At the r2SCAN+rVV10 level, an isolated Si adatom on H-covered Ru(0001) (1 ML H, fcc sites) shows a distance to the closest H atom at the energetically most favorable site of 1.68 Å, a height above the topmost atom of the clean surface at the most stable adsorption site of 0.91 Å, a Bader partial charge at the energetically preferred site of 0.86 e and an adatom local spin magnetic moment, magnitude, by Hirshfeld analysis at the energetically most favourable site of 0.00 Bohr magnetons.